Computed values

According to PET-MAD-S 1.6 (machine-learned potential), the (100) surface plane of MoV5 (space group Cmmm, orthorhombic) (6.3 Å thin film) has a γ_surf of 2.81 J m⁻².
At the LDA level, the (11-20) surface plane of PtSrZn (space group P-6m2, hexagonal) (10.8 Å thin film) (remark: doubtful: it includes the strain energy of another functional's geometry) shows a γ_surf of 1.04 J m⁻².
According to WC, the (11-20) surface plane of NY5 (space group R-3m, rhombohedral) (6.9 Å thin film) has a γ_surf of 1.39 J m⁻².
According to LDA, the (110) surface plane of PRbS3 (space group Immm, orthorhombic) (16.1 Å thin film) (remark: doubtful: it includes the strain energy of another functional's geometry) has a γ_surf of 0.12 J m⁻².
According to r²SCAN+D3(BJ), the (001) surface plane of CdK2S4Sn (space group I-42m, tetragonal) (13.4 Å thin film) has a γ_surf of 0.98 J m⁻².
At the PET-OMAD-S (machine-learned potential) level, the (110) surface of Ti2MoCu (space group Fm-3m) (8.7 Å film) shows a γ_surf of 2.15 J m⁻².
At the SevenNet-0 (machine-learned potential) level, the (110) surface of Nb5Pt4Cu (space group P4/mmm) (7.9 Å film) shows a γ_surf of 1.58 J m⁻².
According to MS0, the (110) surface plane of B2 AgLa (8.0 Å thin film) (remark: doubtful: it includes the strain energy of another functional's geometry) has a γ_surf of 0.80 J m⁻².
At the vdW-DF-cx level, the (110) surface plane of OSr2Te (space group Cmcm, orthorhombic) (16.2 Å thin film) (remark: doubtful: it includes the strain energy of another functional's geometry) shows a γ_surf of 0.79 J m⁻².
At the HISS level, the (100) surface plane of AlCa6Ga (space group I4/mmm, tetragonal) (10.5 Å thin film) (remark: doubtful: it includes the strain energy of another functional's geometry) shows a γ_surf of 0.55 J m⁻².
According to r2SCAN, the (11-20) surface plane of 2H-BaNiO3 (8.4 Å thin film) has a γ_surf of 1.05 J m⁻².
According to HSE12+SOC, the (10-10) surface plane of Ba2F6Mg (space group P-3m1, trigonal) (9.9 Å thin film) (remark: doubtful: it includes the strain energy of another functional's geometry) has a γ_surf of 0.60 J m⁻².